First-principles data

Crystal	Space group	System	Functional	WF [eV]
BaCu2Si2	I4/mmm	(110) surface	r²SCAN	3.13
palladium diarsenide (PdAs2)	Pnnm, orthorhombic	(001) face	r2SCAN+rVV10	5.08